pristine TiN (100) facet, surface Ti atom (bonded to 5 N, and to N of the adsorbate; level with the adsorbate-free surface's top heavy atom; one of 2 alike) beside the adsorbed product of the step N2H4 → NHNH2* + H* (N2H4 dissociates at a bond to H), surface coverage 0.86 nm⁻² | r2SCAN on r2SCAN+rVV10 geometries (remark: the program warned about the relaxation's electronic state; the product may have lower forms) | ground-state Bader charge of Ti 1.89 e | final-state partial charge on Ti from Bader analysis, including the charge of the core hole 1.51 e | highest minus lowest initial-state Ti 2p3/2 core-level shift (CLS) among like atoms 0.07 eV